We ran PBEsol ΔSCF on r2SCAN+rVV10 geometries on a C atom (in C6H18HfN3; bonded to 3 H and N; one of 6 alike) of the adsorbed product of the step O-H* + HfCp(NMe2)3 → O-Hf(NMe2)3* + CpH on silanol-terminated SiO$_2$ (α-cristobalite, (101) face) with 4.9 single ≡Si–OH sites per nm² (0.61 nm⁻² coverage) (remark: not checked against measurements; the product may have lower forms) and found that its C 1s core-level shift relative to C bonded to 3 H and one N in gas-phase CpHf(NMe2)3 is 0.02 eV.